A Ga atom (bonded to 4 O and 1 H; to 5 O without the defect; 1.78 Å from the defect) at an O vacancy holding one H (charge +1; as H on metal; the missing O was bonded to 3 Ga; nearest metals Ga at 1.7 Å, Ga at 2.1 Å, Ga at 2.2 Å, Ga at 3.4 Å and Ga at 3.6 Å) in amorphous In-Ga oxide (In:Ga = 1:5) was studied in HSE06 on r2SCAN geometries (remark: such values missed their lab check; a learned potential made the glass; the structure isn't a minimum in HSE06; the sign means little, as η is near 1), where its quadrupole coupling C_Q of ⁷¹Ga equals 31.9 MHz. Within HSE06 on r2SCAN geometries, a Ga atom (bonded to 4 O at 1.82 to 1.86 Å) in a-GaZnO (Ga:Zn = 5:1) (non-defective cell, melt-quench realization 4) (remark: such values missed their lab check; a learned potential made the glass) is found to have a quadrupole coupling C_Q of ⁷¹Ga of -13.5 MHz. Within HSE06 on r2SCAN geometries, a Ga atom (bonded to 4 O at 1.83 to 1.89 Å) (the 3rd highest in coupling of 3 such) in a-GaZnO (Ga:Zn = 2:1) (non-defective cell, melt-quench realization 7) (remark: such values missed their lab check; a learned potential made the glass) is found to have a quadrupole coupling C_Q of ⁷¹Ga of -10.3 MHz.